Computed values

- ordered ScZrSi1.5Ge0.5As2 [Fmm2, orthorhombic]: PET-MAD-S 1.6 (machine-learned potential) (remark: doubtful: the cell and its end members may not have kept one structure) enthalpy of mixing ΔH_mix from the P4mm end members ScZrGe2As2 and ScZrSi2As2 2.569 meV atom⁻¹